Simulation summary

Y2CuAl3 (P3m1), (11-20) surface, 8.9 Å film
functional: GGA-PBEsol
DOS near EF (about ±0.2 eV): 0.777 states/eV per atom

Cr3NAs (I4/mcm)
functional: r2SCAN+rVV10
DOS near EF (about ±0.2 eV): 0.658 states/eV per atom
spin polarization around the Fermi energy: 12.71 %
largest local magnetic moment (spin contribution): 2.331 Bohr magnetons

InCuTiMg (P4mm), (110) slab, t_film = 10.7 Å
functional: r2SCAN+rVV10
DOS near EF (about ±0.2 eV): 0.909 states/eV per atom

BiSc2La2Sb (I4mm), (100) slab, t_film = 4.5 Å
functional: vdW-DF3-opt2
DOS near EF (about ±0.2 eV): 2.089 states/eV per atom